{"compound": "rhombohedral CoAl(BO3)2", "space_group": "R-3", "system": "temperature: 300, grain: 20", "method": "r2SCAN+U", "phonon thermal conductivity κ_ph in the direction where it is highest, from the Boltzmann equation with r2SCAN+U at 300 K [W/mK]": 50.86, "average lattice thermal conductivity of the isotopically pure crystal at 300 K (BTE, r2SCAN+U) [W/mK]": 48.05, "four-phonon contribution to the total scattering rate of heat-carrying phonons at 300 K (BTE, r2SCAN+U) [%]": 2.0, "MFP above which phonons contribute half of κ_L at 300 K from the Boltzmann transport equation with r²SCAN+U [nm]": 65.8, "κ_L along a at 300 K (BTE, r2SCAN+U) [W/mK]": 50.86, "b-axis κ_L at 300 K from the phonon BTE with r2SCAN+U [W/mK]": 50.86}
{"compound": "NaFePtO4", "space_group": "P2/m", "system": "temperature: 300", "method": "r2SCAN+U", "remark": "without scattering by spins", "phonon thermal conductivity κ_ph in the direction where it is highest, from the Boltzmann equation with r2SCAN+U at 300 K [W/mK]": 23.12, "average lattice thermal conductivity of the isotopically pure crystal at 300 K (BTE, r2SCAN+U) [W/mK]": 12.22, "κ_L along a at 300 K (BTE, r2SCAN+U) [W/mK]": 11.02, "b-axis κ_L at 300 K from the phonon BTE with r2SCAN+U [W/mK]": 23.12, "κ_L along c at 300 K (r2SCAN+U, phonon BTE) [W/mK]": 2.97}